Computed values

interstitial H near the interface of SiO<sub>2</sub> on Si<sub>0.75</sub>Ge<sub>0.25</sub>(110) strained to Si, 0.3 Å into the Si0.75Ge0.25 from interface 1, bonded to 2 Si at charge +1, bonded to 1 Si at charge -1, Fermi level at the VBM of Si0.75Ge0.25, against H2 molecules by DFT-r2SCAN (remark: one site in one model; its rebonding leaves an atom further out short of a bond; not checked against measurements) → formation energy (charge 0) 1.42 eV
CH<sub>2</sub>OH adsorbed on CH<sub>2</sub>CHCHCH<sub>2</sub>-precovered Ru(0001) with 2.0 CH<sub>2</sub>CHCHCH<sub>2</sub> per nm², surface cell area 1.02 nm² by RPBE//rev-vdW-DF2 (remark: the same calculation in rev-vdW-DF2 missed its lab check on clean surfaces) → formation energy (against CH4(g), H2O(g) and H2(g)) 1.93 eV, change in adsorption energy from the clean surface (positive if weaker) 0.22 eV
W on Hf's site near the interface of amorphous HfO2 on monolayer WSe2, 2.7 Å into the amorphous HfO2 from interface 1, at a site bonded to 7 O, Fermi level at the VBM of monolayer WSe2, against bcc W and hcp Hf by HISS (remark: one site in one model; a hybrid's energy for a metal is a doubtful reference; not checked against measurements) → formation energy (charge +2) 4.75 eV, formation energy (charge +1) 5.16 eV, formation energy (charge 0) 6.46 eV
CH3CHI adsorbed on Rh(111) precovered with 2.5 Me-amd per nm², 1.57 nm² cell, Me-amd: N,N'-dimethylacetamidinate by r2SCAN+rVV10//rev-vdW-DF2 (remark: the same calculation in rev-vdW-DF2 missed its lab check on clean surfaces; the slab's lower magnetic state isn't used) → formation energy (against CH4(g), HI(g) and H2(g)) 1.08 eV